Simulation summary

Tb8MnTl3 (P63mc, No. 186) by DFT-PBE => ΔHf -0.2 eV/atom
Li6CTe (P-6m2) by DFT-PBE => ΔHf -0.1 eV/atom
SnSi4C5 (P3m1, No. 156) by PET-OMAD-S (machine-learned potential) => ΔHf 0.0 eV/atom
NbWMo2S8 (P3m1, No. 156) by DFT (LDA) (remark: doubtful: it includes the strain energy of another functional's geometry) => ΔHf -1.1 eV/atom
Bi3SbSe6, nanosheet by DFT-PBE => ΔHf -0.4 eV/atom
Co3Ni5Si3Ge (Pm, No. 6) by DFT (LDA) => ΔHf -0.5 eV/atom
Li4AgInGe2 (R-3m, No. 166) by TPSS (remark: doubtful: it includes the strain energy of another functional's geometry) => ΔHf -0.2 eV/atom
Mg4Zn3O7 (R-3m, No. 166) by MACE-MPA-0 (machine-learned potential) => ΔHf -2.2 eV/atom
B2NP (P-6m2, No. 187) by rev-vdW-DF2 => ΔHf 0.1 eV/atom
GeBi2Se2Te2, nanosheet by DFT-r2SCAN (remark: doubtful: it includes the strain energy of another functional's geometry) => ΔHf -0.2 eV/atom
AgSbCl4 (P-1, No. 2) by PBE+D3 (remark: doubtful: it includes the strain energy of another functional's geometry) => ΔHf -0.6 eV/atom
ZrTaC2 (P-3m1, No. 164) by PET-OMat-S (machine-learned potential) => ΔHf -0.8 eV/atom
Ag4HfSe2S2 (P-421m, No. 113) by DFT-PBE (remark: doubtful: it includes the strain energy of another functional's geometry) => ΔHf -0.5 eV/atom
Mo6C5 (C2/m, No. 12) by vdW-DF-cx (remark: doubtful: it includes the strain energy of another functional's geometry) => ΔHf 0.0 eV/atom
Zn4S3Se (Imm2) by PET-MAD-S 1.6 (machine-learned potential) (remark: doubtful: it includes the strain energy of another functional's geometry) => ΔHf -0.6 eV/atom
FeCr2Te4 (Fd-3m, No. 227) by DFT-PBEsol => ΔHf 0.0 eV/atom